DFT results

Formula  Space group  Method  V/N [Å3/atom]
Cd2SnS4  I-42m, No. 121  PET-MAD-S 1.6 (machine-learned potential)  27
Ru2Si  Pnma, No. 62  r2SCAN  13
LaIrAl  Pnma, No. 62  PET-OMAD-S (machine-learned potential)  20
Pb4STe3  P-1  LDA  30
Sc3RhCu2  P-3m1, No. 164  r2SCAN  17
PbGeSi2C2Sn2  C2, No. 5  r2SCAN  19
Na9Ag3Sb4O16  P2  r2SCAN  13
Zr6AlO  R-3, No. 148  SevenNet-0 (machine-learned potential)  20
GaAl3As2P2  Pm  PBEsol  22
BaAg2SnS2Se2  C2, No. 5  HSE06  27
Ba3Al2O6  I4/mmm, No. 139  SevenNet-0 (machine-learned potential)  15
gallium tantalate (GaTaO4)  C2/m, No. 12  PBEsol  13